At the LDA level, Al5InSb6 [P31m] (-1% biaxial strain in the (0001) plane) shows a lowest zone-centre optic mode frequency (negative when imaginary) of 40.39 cm^-1.
At the WC level, Sr2HfSnO6 [I4/m] (uniaxially strained by +2% along [110]) shows a lowest zone-centre optic mode frequency (negative when imaginary) of -88.88 cm^-1.
At the PBE level, BaCd2P2 [P-3m1] (+1.6% biaxial strain in the (0001) plane) shows a lowest zone-centre optic mode frequency (negative when imaginary) of 65.81 cm^-1.
At the MACE-MPA-0+D3(BJ) (machine-learned potential) level, Ta3SbO10 [Pm] shows a lowest zone-centre optic mode frequency (negative when imaginary) of 15.48 cm^-1.
At the r²SCAN level, GeSiO4 [P2] shows a lowest zone-centre optic mode frequency (negative when imaginary) of 65.17 cm^-1, a direction-averaged optical dielectric constant of 2.637 and an orientationally averaged refractive index in the long-wavelength limit of 1.624.
At the PET-OMat-S (machine-learned potential) level, Al2NP [P3m1] ((0001)-plane biaxial strain: -2%) shows a lowest zone-centre optic mode frequency (negative when imaginary) of 186.0 cm^-1.
According to PET-MAD-S 1.6 (machine-learned potential), HfRu2N3 [P-3m1] has a lowest zone-centre optic mode frequency (negative when imaginary) of -167.0 cm^-1.
At the MACE-MPA-0 (machine-learned potential) level, WPtSi [Pnma] (remark: doubtful: it relaxed to a cell whose proportions differ from the given one's by over 8%) shows a lowest zone-centre optic mode frequency (negative when imaginary) of 53.00 cm^-1.